Task: estimate the r²SCAN + transition-state theory result for interstitial H in amorphous InGaZnO4 of low density (5.24 g/cm³) (168-atom sample no. 1) (remark: a learned potential made the glass; the activation energy is too high, to judge by measurements).
Answer: defect diffusivity at 100 °C in charge state +1, as log10(D in cm²/s) -18.0, defect diffusivity at 200 °C in charge state +1, as log10(D in cm²/s) -14.6, defect diffusivity at 300 °C in charge state +1, as log10(D in cm²/s) -12.3 and defect diffusivity at 400 °C in charge state +1, as log10(D in cm²/s) -10.7

Task: estimate the r²SCAN + T-matrix result for a Si interstitial defect (Si_i) in zincblende InP [F-43m] (in the q = +2 charge state) (remark: not checked against measurements; the defect's scattering is probably a little low; a charged defect's resonance can depend on the cell's size).
Answer: frequency of the lowest phonon-scattering resonance, sharp or broad, determined from scattering phase shifts 2.4 THz

Q: What does DFT-r2SCAN give for an O atom (bonded to 3 In; 3.52 Å from the defect) at interstitial H (charge -1; as H on metal; nearest metals In at 1.9 Å, In at 1.9 Å, Ga at 2.3 Å, In at 3.2 Å and Ga at 3.3 Å) in amorphous In-Ga oxide (In:Ga = 2:1) (remark: not checked against measurements; a learned potential made the glass; usually not the lowest form at this charge; without the cell's charged background, about 0.2 eV higher per unit of positive charge; with the core hole its sign may differ)?
A: The initial-state ΔBE(O 1s) vs. the O mean in the defect-free film is -0.63 eV and the initial-state O 1s core-level shift (CLS) from the same atom's binding energy in the pristine structure is 0.00 eV.

Q: What does PBEsol at r²SCAN's lattice give for the H–Ge complex (H_i–Ge_Y) in cubic Y2O3 (charge +2, C1 symmetry, local vibrational mode: the 2nd highest of 3 found about its light atoms, a bend or wag of H across its bond to O)?
A: The ω_harm is 984 cm^-1.

Q: What does PBEsol ΔSCF on r²SCAN+rVV10 geometries give for an O atom (in C3H11AlNO3; bonded to 2 O) of the adsorbed product of the step O-AlH2(NMe3)* + O3 → O-AlH(NMe3)(OOOH)* (earlier: AlH3(NMe3) binds at O-H and loses H as H2) on α-cristobalite SiO2(101) slab with single (Q3) silanols at a coverage of 4.9 nm⁻² (adsorbed at a surface density of 0.61 × 10¹⁴ per cm²) (remark: its lab check passed, but had no case like this; the product may have lower forms; less sure, as electrons probably drifted into a level that the hole pulls down)?
A: The O 1s core-level binding energy (CLBE, from the surface's pre-adsorption vacuum level, aligned to one measured peak) is 541.68 eV and the oxygen 1s core-electron binding energy shift (ΔCEBE) from the same level in the substrate is 3.74 eV.

Q: What does r²SCAN+rVV10//rev-vdW-DF2 give for MoCl4* → MoCl3* + Cl* on Mo(110) precovered with 5.3 H/nm² (surface cell area 1.12 nm²) (remark: the same calculation in rev-vdW-DF2 missed its lab check on clean surfaces' barriers; the barrier may be too low, as DFT didn't follow the whole path; any barrier to entering the layer is left out)?
A: The E_TS relative to the gas-phase reactant is -5.57 eV.

Q: What does DFT-r2SCAN give for C trapped at a vacancy of B in HfB2 [P6/mmm] (C next to 3 B, including the vacancy's formation, C taken from CH4 with release of H2, removed B referred to the pure element) (remark: not checked against measurements)?
A: The solution energy without ZPE correction is 3.42 eV and the heat of solution with zero-point correction is 2.85 eV.

Task: estimate the rev-vdW-DF2 result for Ir(CH2CHCH2)(CO)3 on Ir(111) with 7.4 preadsorbed O atoms per nm² (surface cell area 1.61 nm²) (remark: this method missed its lab check on clean surfaces; a ligand is bound by another atom than usual; an adsorbed state may be short-lived; a bond is so stretched that an adsorbate may be little more than its pieces; it may split as it lands).
Answer: change in adsorption energy relative to the clean surface (positive = weaker binding) 1.34 eV